Formula  Symmetry  System  Theory  Remark  Result
SiI4 adsorbed on hydroxylated anatase TiO2(001), with 4.7 terminal OH per nm²  -  coverage 0.78 per nm², intact  r²SCAN+rVV10  the real surface's reconstruction is left out  net Bader charge on the adsorbate 0.08 e; vacuum level shift on adsorption -0.16 eV
gaseous Mg(iPr)Cl  -  name: chloro(isopropyl)magnesium  CCSD(T)//ωB97X-D3(BJ)  not checked against measurements  vertical ionization energy 8.80 eV; adiabatic ionization energy 8.07 eV; adiabatic electron affinity 0.61 eV; anion vertical detachment energy 1.16 eV
InGaZnO4  P2/m  Zn-on-In antisite defect, ordered cation sublattice, most stable configuration taken separately for each charge state  HSEsol  not checked against measurements  relaxation volume (charge -1, Fermi level at the valence band top) -4.8 Å³; relaxation volume (charge -1, Fermi level at the conduction band bottom) -8.4 Å³; slope of the formation energy with tensile biaxial strain in the (001) plane (charge -1, Fermi level at the valence band top) 38 meV/%; slope of the formation energy with tensile strain under uniaxial stress along [100] (charge -1, Fermi level at the valence band top) 28 meV/%
Ru(0001), with a quarter layer of O in hcp hollows (2×2)  -  surface Ru atom (bonded to O and 9 Ru, and to Cl of the adsorbate; 1.1 Å below the adsorbate-free surface's top heavy atom; one of 2 alike) beside intact adsorbed TaCl5, coverage 0.99 per nm²  r²SCAN ΔSCF on r²SCAN+rVV10 geometries  its lab check passed, but had no case like this  core-level Ru 3d5/2 binding energy (from the Fermi level, calibrated to one measured line) 280.13 eV; core-level Ru 3d5/2 binding-energy shift (relative to the substrate's own line) 0.14 eV; initial-state part of the Ru 3d5/2 shift (relative to the substrate's own line) 0.20 eV; final-state (screening) part of the Ru 3d5/2 shift (relative to the substrate's own line) -0.06 eV
substitutional N at the O site in a-InGaZnO with In:Ga:Zn = 2:1:3  -  -  DD-PBE0  a learned potential made the glass; not checked against measurements, and a related check on crystals missed  standard deviation over sites of the transition level (+1/-1) 0.33 eV; standard deviation over sites of the transition level above valence band (+1/-1) 0.30 eV
one Na atom on free-standing monolayer 1H-MoSe2 with two Se vacancies, one in each face and as close as they can be  -  -  HSE06+rVV10 on r²SCAN+rVV10 geometries  the same calculation in r2SCAN+rVV10 missed its lab check  binding energy (at its deepest site, against the free atom, positive if bound) 2.34 eV; energy relative to the free atom (at the transition state for passing through) 1.53 eV; energy relative to an adatom on the pristine sheet (at its deepest site) -1.18 eV; energy relative to an adatom on the pristine sheet (at the transition state for passing through) 2.69 eV
the reaction AlH3(N(CH3)3)* → AlH2(N(CH3)3)* + H* on W(110)  -  -  harmonic transition-state theory on r²SCAN+rVV10//rev-vdW-DF2  the same calculation in rev-vdW-DF2 missed its lab check on barriers; it probably has a faster way to split  log10 of the forward rate constant in s⁻¹ (200 °C) 12.5; log10 of the forward rate constant in s⁻¹ (300 °C) 12.6; log10 of the forward rate constant in s⁻¹ (400 °C) 12.7; log10 of the backward rate constant in s⁻¹ (300 °C, per site at unit coverages) 10.7; log10 of the reaction probability per collision from the gas (300 °C) 0.0
AlN  -  Ge substituting for N, charge 0, spin 1/2, about C1 symmetry, nucleus: Al with 3 N at 1.87 to 1.89 Å and 1 Ge at 2.24 Å, 2.24 Å from the atom with the most spin  PBEsol on HSE06 geometries  -  quadrupole coupling eQVzz/h of ²⁷Al 1.77 MHz; net spin on the atom (in its Voronoi cell) 0.020 electrons